Simulation summary

| Compound | Symmetry | Case | Functional | E_strain [meV/atom] | Shear stress [GPa] |
|---|---|---|---|---|---|
| monoclinic HfO2 | P21/c | +2.25% shear strain between [001] and [010] | CHGNet 0.3.0 (machine-learned potential) | 1.289 | 1.592 |